Simulation summary

compound & case & theory & remark & result \\
\hline
gaseous Ga(NH2)(NHtBu)2 & name: amidobis(tert-butylamido)gallium & binary-encounter-Bethe (BEB) theory on G0W0 levels//ωB97X-D3(BJ) & not checked against measurements & electron collisional ionisation rate coefficient in a Maxwellian plasma with kT_e = 2 eV 9.6e-16 m³/s; electron collisional ionisation rate coefficient in a Maxwellian plasma with kT_e = 3 eV 7.2e-15 m³/s; electron collisional ionisation rate coefficient in a Maxwellian plasma with kT_e = 5 eV 4.6e-14 m³/s; electron collisional ionisation rate coefficient in a Maxwellian plasma with kT_e = 10 eV 2.4e-13 m³/s \\
gaseous Mo(vinyl)F5 & name: pentafluoro(vinyl)molybdenum & binary-encounter-Bethe (BEB) theory on G0W0 levels//ωB97X-D3(BJ) & not checked against measurements & electron collisional ionisation rate coefficient in a Maxwellian plasma with kT_e = 2 eV 1e-16 m³/s; electron collisional ionisation rate coefficient in a Maxwellian plasma with kT_e = 3 eV 1.2e-15 m³/s; electron collisional ionisation rate coefficient in a Maxwellian plasma with kT_e = 5 eV 1.1e-14 m³/s; electron collisional ionisation rate coefficient in a Maxwellian plasma with kT_e = 10 eV 7.3e-14 m³/s \\
gaseous SnCl2(C2H4) & name: dichloro(ethylene)tin & binary-encounter-Bethe (BEB) theory on G0W0 levels//ωB97X-D3(BJ) & not checked against measurements & electron collisional ionisation rate coefficient in a Maxwellian plasma with kT_e = 2 eV 5.3e-16 m³/s; electron collisional ionisation rate coefficient in a Maxwellian plasma with kT_e = 3 eV 4.3e-15 m³/s; electron collisional ionisation rate coefficient in a Maxwellian plasma with kT_e = 5 eV 2.7e-14 m³/s; electron collisional ionisation rate coefficient in a Maxwellian plasma with kT_e = 10 eV 1.3e-13 m³/s \\
gaseous InCl2(OtBu) & name: (tert-butoxo)dichloroindium & binary-encounter-Bethe (BEB) theory on G0W0 levels//ωB97X-D3(BJ) & not checked against measurements & electron collisional ionisation rate coefficient in a Maxwellian plasma with kT_e = 2 eV 3.8e-16 m³/s; electron collisional ionisation rate coefficient in a Maxwellian plasma with kT_e = 3 eV 3.8e-15 m³/s; electron collisional ionisation rate coefficient in a Maxwellian plasma with kT_e = 5 eV 2.8e-14 m³/s; electron collisional ionisation rate coefficient in a Maxwellian plasma with kT_e = 10 eV 1.6e-13 m³/s \\
gaseous Co(C2H4) & name: (ethylene)cobalt & binary-encounter-Bethe (BEB) theory on G0W0 levels//ωB97X-D3(BJ) & not checked against measurements; a ground state's spin is unsure; spin-contaminated & electron collisional ionisation rate coefficient in a Maxwellian plasma with kT_e = 2 eV 1.1e-15 m³/s; electron collisional ionisation rate coefficient in a Maxwellian plasma with kT_e = 3 eV 5.1e-15 m³/s; electron collisional ionisation rate coefficient in a Maxwellian plasma with kT_e = 5 eV 2.2e-14 m³/s; electron collisional ionisation rate coefficient in a Maxwellian plasma with kT_e = 10 eV 8.6e-14 m³/s \\
gaseous BMe3(AsH3) & name: (arsine)trimethylboron & binary-encounter-Bethe (BEB) theory on G0W0 levels//ωB97X-D3(BJ) & not checked against measurements & electron collisional ionisation rate coefficient in a Maxwellian plasma with kT_e = 2 eV 3.6e-16 m³/s; electron collisional ionisation rate coefficient in a Maxwellian plasma with kT_e = 3 eV 3.4e-15 m³/s; electron collisional ionisation rate coefficient in a Maxwellian plasma with kT_e = 5 eV 2.4e-14 m³/s; electron collisional ionisation rate coefficient in a Maxwellian plasma with kT_e = 10 eV 1.3e-13 m³/s \\
gaseous RuMe2 & name: dimethylruthenium & binary-encounter-Bethe (BEB) theory on Hartree-Fock orbitals with an ωB97M-V threshold & not checked against measurements & electron collisional ionisation rate coefficient in a Maxwellian plasma with kT_e = 2 eV 8.1e-16 m³/s; electron collisional ionisation rate coefficient in a Maxwellian plasma with kT_e = 3 eV 4.7e-15 m³/s; electron collisional ionisation rate coefficient in a Maxwellian plasma with kT_e = 5 eV 2.4e-14 m³/s \\
gaseous SiPh(OMe)2 & name: dimethoxo(phenyl)silicon & binary-encounter-Bethe (BEB) theory on G0W0 levels//ωB97X-D3(BJ) & not checked against measurements & electron collisional ionisation rate coefficient in a Maxwellian plasma with kT_e = 2 eV 1e-15 m³/s; electron collisional ionisation rate coefficient in a Maxwellian plasma with kT_e = 3 eV 6.7e-15 m³/s; electron collisional ionisation rate coefficient in a Maxwellian plasma with kT_e = 5 eV 3.9e-14 m³/s; electron collisional ionisation rate coefficient in a Maxwellian plasma with kT_e = 10 eV 1.9e-13 m³/s \\